We ran DD-RSH-CAM on a Cl-on-O substitution in tetragonal PbTiO3 (1b site, CN = 1 (Ti), d_avg = 1.76 Å) (remark: this method missed its lab check on levels) and found that its 300 K emission peak width (FWHM) for capture of a VBM hole by the 0 charge state is 0.70 eV.
When Cr on In's site in zinc-blende InP (space group F-43m) is calculated with HSE (remark: this method missed its lab check on levels), the 300 K emission peak width (FWHM) for capture of a VBM hole by the -1 charge state is 0.23 eV.
When Ru on Sc's site in ScAl7N8 (space group Cm) (an ordered alloy) is calculated with DD-RSH-CAM, the 300 K emission peak width (FWHM) for capture of a VBM hole by the 0 charge state is 0.63 eV.
We ran DD-RSH-CAM on a Ga-on-Si substitution in Si2CN4 (space group Aea2) (remark: this method missed its lab check on levels) and found that its 300 K emission peak width (FWHM) for capture of a CBM electron by the 0 charge state is 0.65 eV.
When an interstitial Li atom in cubic Dy2O3 is calculated with DD-RSH-CAM (remark: a lower state may be missing; the carriers may be the host's own; this method missed its lab check on levels), the 300 K emission peak width (FWHM) for capture of a VBM hole by the 0 charge state is 0.67 eV.
We ran HSE on Be on Si's site in 3C-SiC (space group F-43m) (remark: may be too deep) and found that its 300 K emission peak width (FWHM) for capture of a VBM hole by the -2 charge state is 0.40 eV.
We ran DD-RSH-CAM on an interstitial Ag atom in ZrO2 (space group Pca2_1) (remark: a lower state may be missing; the carriers may be the host's own; this method missed its lab check on levels) and found that its 300 K emission peak width (FWHM) for capture of a CBM electron by the +2 charge state is 0.73 eV.
When a Pd-on-B substitution in h-BN (space group P6_3/mmc) is calculated with HSE, the 300 K emission peak width (FWHM) for capture of a VBM hole by the -1 charge state is 0.54 eV.
We ran DD-RSH-CAM on B on Hf's site in monoclinic HfO2 (space group P21/c) (remark: this method missed its lab check on levels) and found that its 300 K emission peak width (FWHM) for capture of a CBM electron by the 0 charge state is 0.80 eV.
We ran HSE on a Ta-on-Ga substitution in GaAs and found that its 300 K emission peak width (FWHM) for capture of a CBM electron by the +1 charge state is 0.19 eV.
We ran HSE on a Co-on-Zn substitution in ZnTe (remark: this method missed its lab check on levels) and found that its 300 K emission peak width (FWHM) for capture of a VBM hole by the -1 charge state is 0.24 eV.
We ran DD-RSH-CAM on an Al-on-Ge substitution in α-quartz GeO2 (remark: this method missed its lab check on levels) and found that its 300 K emission peak width (FWHM) for capture of a CBM electron by the 0 charge state is 0.87 eV.
When a Cr-on-Al substitution in cubic AlP is calculated with HSE (remark: this method missed its lab check on levels), the 300 K emission peak width (FWHM) for capture of a VBM hole by the -1 charge state is 0.28 eV.
When an interstitial Mn atom in MgO is calculated with HSE (remark: a lower state may be missing; this method missed its lab check on levels), the 300 K emission peak width (FWHM) for capture of a CBM electron by the +2 charge state is 0.74 eV.
We ran DD-RSH-CAM on Ta on Al's site in alpha-Al2O3 (space group R-3c) and found that its 300 K emission peak width (FWHM) for capture of a VBM hole by the +1 charge state is 0.82 eV.
When an interstitial Ru atom in cubic CaF2 is calculated with HSE (remark: a lower state may be missing; this method missed its lab check on levels), the 300 K emission peak width (FWHM) for capture of a CBM electron by the +2 charge state is 0.95 eV.
When a Sb-on-Al substitution in ordered In0.125Al0.875N (space group Cm) (ordered compound, not a random alloy, Wyckoff site 2a, 4 × N at d_avg = 1.91 Å) is calculated with HSE (remark: a charge may not be stable), the 300 K emission peak width (FWHM) for capture of a VBM hole by the +1 charge state is 0.70 eV.
We ran DD-RSH-CAM on a Cl-on-O substitution in zeta-Nb2O5 (8f Wyckoff site, 2 Nb neighbours, mean distance 1.94 Å) (remark: a lower state may be missing; this method missed its lab check on levels) and found that its 300 K emission peak width (FWHM) for capture of a VBM hole by the 0 charge state is 0.67 eV.
We ran HSE on an interstitial Co atom in α-AlF3 (remark: a lower state may be missing; this method missed its lab check on levels) and found that its 300 K emission peak width (FWHM) for capture of a VBM hole by the +1 charge state is 0.81 eV.
When an interstitial W atom in cubic Y2O3 is calculated with DD-RSH-CAM (remark: a lower state may be missing; this method missed its lab check on levels), the 300 K emission peak width (FWHM) for capture of a CBM electron by the +4 charge state is 0.74 eV.
We ran HSE on a B-on-N substitution in YAl3N4 (space group Cm) (ordered alloy, 2a site coordinated by 2 Al and 2 Y at an average distance of 1.99 Å) (remark: a charge may not be stable) and found that its 300 K emission peak width (FWHM) for capture of a VBM hole by the +1 charge state is 0.61 eV.
We ran DD-RSH-CAM on Ru on Sn's site in rutile SnO2 (space group P42/mnm) and found that its 300 K emission peak width (FWHM) for capture of a VBM hole by the 0 charge state is 0.59 eV.
When a S-on-O substitution in α-BeO is calculated with HSE (remark: a charge may not be stable), the 300 K emission peak width (FWHM) for capture of a CBM electron by the +1 charge state is 0.89 eV.
We ran HSE on a vanadium-on-Ta substitution in B-Ta2O5 (remark: this method missed its lab check on levels) and found that its 300 K emission peak width (FWHM) for capture of a CBM electron by the 0 charge state is 0.81 eV.
When a W-on-Al substitution in AlAs is calculated with HSE, the 300 K emission peak width (FWHM) for capture of a VBM hole by the 0 charge state is 0.26 eV.
We ran DD-RSH-CAM on a C-on-O substitution in ZnO and found that its 300 K emission peak width (FWHM) for capture of a CBM electron by the +4 charge state is 0.66 eV.
We ran DD-RSH-CAM on a Ga-on-Si substitution in beta-Si3N4 (remark: this method missed its lab check on levels) and found that its 300 K emission peak width (FWHM) for capture of a CBM electron by the 0 charge state is 0.72 eV.
We ran DD-RSH-CAM on a Bi-on-S substitution in 2H-MoS2 (remark: this method missed its lab check on levels) and found that its 300 K emission peak width (FWHM) for capture of a CBM electron by the 0 charge state is 0.16 eV.
We ran DD-RSH-CAM on an interstitial Al atom in fluorite CeO2 (remark: a lower state may be missing; this method missed its lab check on levels) and found that its 300 K emission peak width (FWHM) for capture of a VBM hole by the +2 charge state is 0.67 eV.
We ran DD-RSH-CAM on a P-on-Mg substitution in tetragonal MgF2 and found that its 300 K emission peak width (FWHM) for capture of a VBM hole by the 0 charge state is 1.18 eV.
We ran HSE on an interstitial Ni atom in ferroelectric LiTaO3 (space group R3c) (remark: a lower state may be missing; a charge may not be stable; this method missed its lab check on levels) and found that its 300 K emission peak width (FWHM) for capture of a CBM electron by the +3 charge state is 0.79 eV.
When a Na-on-Ga substitution in ordered Ga0.125Al0.875N (space group Cm) (ordered alloy) is calculated with HSE, the 300 K emission peak width (FWHM) for capture of a CBM electron by the -1 charge state is 0.59 eV.